{"compound": "Al0.1Ga1.9Se3", "space_group": "#9", "system": "configurationally random alloy", "method": "r2SCAN", "formation enthalpy [eV atom⁻¹]": -0.72}
{"compound": "AuSbS2", "space_group": "#2", "method": "r2SCAN+rVV10", "formation enthalpy [eV atom⁻¹]": -0.14}
{"compound": "La3B2N4", "space_group": "Immm", "method": "r2SCAN", "formation enthalpy [eV atom⁻¹]": -1.51}
{"compound": "In3Au3Ba", "space_group": "#59", "method": "r2SCAN", "formation enthalpy [eV atom⁻¹]": -0.58}
{"compound": "Nb3TeS3", "space_group": "#176", "system": "configurationally random alloy", "method": "r2SCAN+rVV10", "formation enthalpy [eV atom⁻¹]": -1.08}
{"compound": "Rh0.254Al0.746", "space_group": "#225", "system": "configurationally random alloy", "method": "r2SCAN", "formation enthalpy [eV atom⁻¹]": -0.51}
{"compound": "LaCo0.5Ti0.5O3", "space_group": "#62", "system": "configurationally random alloy", "method": "r2SCAN+U", "formation enthalpy [eV atom⁻¹]": -3.23}
{"compound": "Pt0.75Ir0.25Ge", "space_group": "#62", "system": "configurationally random alloy", "method": "r2SCAN", "formation enthalpy [eV atom⁻¹]": -0.46}
{"compound": "B0.25Ga0.75N", "space_group": "#186", "system": "configurationally random alloy", "method": "r2SCAN", "formation enthalpy [eV atom⁻¹]": -0.63}
{"compound": "Cr0.5V0.5Si2", "space_group": "#180", "system": "configurationally random alloy", "method": "r2SCAN", "formation enthalpy [eV atom⁻¹]": -0.34}
{"compound": "Mg0.367Zn0.633O", "space_group": "#186", "system": "configurationally random alloy", "method": "r2SCAN", "formation enthalpy [eV atom⁻¹]": -2.09}
{"compound": "Sc4C2F3", "space_group": "P-3m1", "method": "r2SCAN+rVV10", "formation enthalpy [eV atom⁻¹]": -2.33}
{"compound": "CdAg2SiTe4", "space_group": "#121", "method": "r2SCAN+rVV10", "formation enthalpy [eV atom⁻¹]": -0.18}
{"compound": "GaCd2CuSe4", "space_group": "#121", "method": "r2SCAN+rVV10", "formation enthalpy [eV atom⁻¹]": -0.62}
{"compound": "InSb0.023N0.977", "space_group": "#186", "system": "configurationally random alloy", "method": "r2SCAN", "formation enthalpy [eV atom⁻¹]": -0.07}
{"compound": "VMo0.5P0.5O5", "space_group": "P4/n", "system": "random alloy", "method": "r2SCAN+U+rVV10", "formation enthalpy [eV atom⁻¹]": -2.23}
{"compound": "Ni2PTe2", "space_group": "#194", "method": "r2SCAN+rVV10", "formation enthalpy [eV atom⁻¹]": -0.27}
{"compound": "Lu0.75Sc0.25VO4", "space_group": "I41/amd", "system": "random alloy", "method": "r2SCAN", "formation enthalpy [eV atom⁻¹]": -3.22}
{"compound": "Cr4La3SrO12", "space_group": "#8", "method": "r2SCAN", "formation enthalpy [eV atom⁻¹]": -3.06}
{"compound": "Sn3Te4", "space_group": "R-3m", "method": "r2SCAN+rVV10", "formation enthalpy [eV atom⁻¹]": -0.25}
{"compound": "SnPtRb6", "space_group": "#38", "method": "r2SCAN", "formation enthalpy [eV atom⁻¹]": -0.14}
{"compound": "RhMn0.5Al0.5", "space_group": "#221", "system": "configurationally random alloy", "method": "r2SCAN", "formation enthalpy [eV atom⁻¹]": -0.83}
{"compound": "Sr0.167Ba1.833Ti6O13", "space_group": "#12", "system": "configurationally random alloy", "method": "r2SCAN+U", "formation enthalpy [eV atom⁻¹]": -3.34}
{"compound": "Ni0.133B0.867As", "space_group": "#216", "system": "configurationally random alloy", "method": "r2SCAN", "formation enthalpy [eV atom⁻¹]": -0.03}